Calculated properties

formula, symmetry, system, functional, remark, result, observed
ordered CaHf₀.₅Zr₀.₅P₂, P2/m, -, HISS, -, mean density of states in a window of roughly ±0.2 eV centred on EF 0.040 states/eV per atom, -
ZrRh2Au, P4/mmm, -, PET-OMat-S (machine-learned potential), without LO-TO splitting, highest Γ-point phonon frequency 191 1/cm, -
BaGaNbO₅, C2/c, -, PBEsol, -, static dielectric constant 68.1, -
Heusler LiIrGa₂, -, -, MS2, -, mean density of states in a window of roughly ±0.2 eV centred on EF 0.371 states/eV per atom; average electron speed at the Fermi level 8.381 10⁵ m/s, -
SrAuGa₃, I4mm, on the lattice of SrNiGa3, PBEsol, -, mean density of states in a window of roughly ±0.2 eV centred on EF 0.338 states/eV per atom; Drude plasma energy ħω_p averaged over directions 5.914 eV; basal-plane Drude plasma energy ħω_p 6.160 eV; Drude plasma energy ħω_p along the c axis 5.387 eV; directionally averaged resistivity–mean free path product 12.51 10⁻¹⁶ Ω m²; ρλ figure of merit for basal-plane transport 11.24 10⁻¹⁶ Ω m², -
InGa₂, Fd3̄m, on the lattice of MgGa2, PBEsol, -, mean density of states in a window of roughly ±0.2 eV centred on EF 0.391 states/eV per atom, -
ZrTiMoPd, F4̄3m, -, EAM (force field), without LO-TO splitting, highest Γ-point phonon frequency 213 1/cm, -
ScTi₂B₆, P6/mmm, -, WC, -, mean density of states in a window of roughly ±0.2 eV centred on EF 0.194 states/eV per atom, -
Ba₂AuO₂Cl, R3̄m, -, HISS, -, atomic volume 25.8 Å3/atom, -
GaSb₃SeTe₅, Pm, -, PET-OMat-S+D3(BJ) (machine-learned potential), without LO-TO splitting, highest Γ-point phonon frequency 176 1/cm, -
ordered GaSe₀.₅S₀.₅, R3m, -, HSE06, -, calculated Eg 0.00 eV, -
ordered In₀.₈Al₀.₂P₀.₆As₀.₄, R3m, -, PET-MAD-S 1.6 (machine-learned potential), -, formation energy from the elements -0.42 eV atom⁻¹, -
BaIr₂As₂, I4/mmm, -, vdW-DF3-opt2, -, lowest ω_opt(Γ) (< 0 if imaginary) 79.72 1/cm, -
Ga₄Al₂N₄SbP, Cm, +3% biaxial strain in the (100) plane, PET-OMat-S (machine-learned potential), -, lowest ω_opt(Γ) (< 0 if imaginary) 99.09 1/cm, -
RuGa2, P4/mmm, -, GAM, -, atomic volume 17.6 Å3/atom, -
Sc₄Sb₂AsTe, Cmmm, -, r²SCAN, -, lowest ω_opt(Γ) (< 0 if imaginary) 77.72 1/cm, -
wurtzite ZnS, P63mc, +1% biaxial strain in the (10-10) plane, HSE06, -, calculated min. direct gap 3.174 eV, "unstrained ZnS (2H, P63mc): band gap 3.91 eV (2 K, gap at Gamma)"
Cu2HgSiS2Se2, Fmm2, -, PBEsol, -, polycrystalline transverse sound velocity 2.138 km s⁻¹; ΘD (elastic) 261.8 K, -
CsLi₂Sb, Pmmn, -, DD-RSH-CAM, -, calculated min. direct gap 1.768 eV, -
Y4In3GaSe2, Pm, +0.8% uniaxial strain along [010], r²SCAN, -, mean density of states in a window of roughly ±0.2 eV centred on EF 0.214 states/eV per atom; strain energy 0.506 meV/atom; uniaxial stress (tension positive) 0.806 GPa, -
Pt3Al, Fm-3m, -, EAM (force field), -, lowest ω_opt(Γ) (< 0 if imaginary) 91.53 1/cm, -
CrC, Fm3̄m, -, HSE06, -, magnetic moment per atom 1.00 μ_B/atom, -
Pt2Au3, R-3m, -1% biaxial strain in the (0001) plane, r²SCAN, without LO-TO splitting, highest Γ-point phonon frequency 156 1/cm, -
Rh₃Pt, I4/mmm, -, SCAN, -, mean density of states in a window of roughly ±0.2 eV centred on EF 1.329 states/eV per atom; average electron speed at the Fermi level 4.651 10⁵ m/s, -
BaCuGa, P6̄m2, on the lattice of BaPdGa, HISS, -, mean density of states in a window of roughly ±0.2 eV centred on EF 0.777 states/eV per atom; average electron speed at the Fermi level 4.453 10⁵ m/s, -
CoMn3Ni4, P4/mmm, -, TASK, not the ground state, magnetic moment per atom 1.92 μ_B/atom, -
TaMo3N4, P-3m1, -, MACE-MPA-0 (machine-learned potential), -, formation energy from the elements -0.54 eV atom⁻¹, -
SrAgIn, Imm2, -2.25% biaxial strain in the (001) plane, HSE06, -, "mean density of states in a window of roughly ±0.2 eV centred on EF 0.492 states/eV per atom; strain energy 6.239 meV/atom; average in-plane normal stress (+ tensile, − compressive) -1.426 GPa", -
BiScO₂S, P4mm, -, r²SCAN, -, formation energy from the elements -2.19 eV atom⁻¹, -
CaBiO₃, R3, at 15 GPa, HSE06, -, calculated min. direct gap 3.752 eV, -
ordered Ba₀.₅Sr₀.₅Si₂, C222₁, -, PBEsol, -, formation energy from the elements -0.42 eV atom⁻¹, -
alpha-NaFeO2-type SrHfN₂, -, +2% biaxial strain in the (0001) plane, r²SCAN, -, atomic volume 14.7 Å3/atom, -